Calculated properties

TASK gives C on O's site with added H near the interface of amorphous HfO2 on amorphous In2O3 (2.3 Å into the amorphous In2O3 from interface 1) (remark: one site in one model; one charge is only metastable; the glass itself may hold the carrier; the passivant doesn't stay bonded at the defect; a nearby site is lower; a lower state of another sort isn't counted; includes a wider rearrangement of the stack; an unsure charge correction; its depth differs with its charge; the same calculation in HSE06 missed its lab check) a transition level above valence band of amorphous In2O3 (+7/+5) of 2.16 eV.